[r2SCAN] monoclinic GaAlIn2N3As (space group Cm, monoclinic): electronic DOS in a window of about ±0.2 eV centered on the Fermi energy = 0.108 states/eV per atom
[SevenNet-l3i5 (machine-learned potential)] cubic WV4Ti (space group F-43m, cubic), +2% biaxial strain in the (001) plane, other dimensions held: energy relative to the unstrained structure = 14.43 meV per atom, average in-plane stress (tensile positive) = 7.576 GPa